r2SCAN+rVV10 with HSE06 band edges gives Sn on S's site in 2H-WS2 (P63/mmc) (remark: a charge may not be stable) a transition level above valence band (+1/0) of 0.07 eV and a transition level below conduction band (+1/0) of 1.51 eV. LAK ΔSCF on r2SCAN geometries predicts that a Ga atom (neighbours O at 1.89, 1.90, 1.92 and 2.05 Å; H at 1.71 Å; nearest metal Ga at 3.09 Å; 1.71 Å from the defect) at interstitial H (charge -1; as H on metal; nearest metals Ga at 1.7 Å, In at 2.0 Å, Ga at 3.3 Å, In at 3.3 Å and In at 3.4 Å) in a-In-Ga-O (cation ratio In:Ga = 1:1) (remark: not checked against measurements; a learned potential made the glass; usually not the lowest form at this charge; without the cell's charged background, about 0.2 eV higher per unit of positive charge) has a core-level Ga 2p binding-energy shift (relative to its element's mean in the defect-free film) of -0.07 eV. r2SCAN with semicore states gives an O atom (bonded to 1 In and 2 Ga at 1.83 to 2.13 Å) in a-InGaZnO4 (cooling rate 3 K/ps) (pristine, quenched model 1) (remark: such values missed their lab check; a learned potential made the glass) a quadrupole coupling C_Q of ¹⁷O of 6.11 MHz. r2SCAN+rVV10 gives the reaction Hf-O + CH3OH → Hf-OCH3 + H-O of one molecule with one Hf-O bond in HfO2 in the amorphous state (one Hf–O bond (2.4 Å, chosen for a low saddle-point energy), Hf under attack 6-fold coordinated by O, leaving O 4-fold by Hf at 88°, 122° and 132° to the bond) (remark: a learned potential made the glass; other bonds change too; the attacked bond doesn't fully break) a zero-point correction to the transition-state energy (relative to the free gas and the empty glass) of 0.02 eV and a zero-point correction to the reaction energy (from the free gas and the empty glass) of 0.13 eV.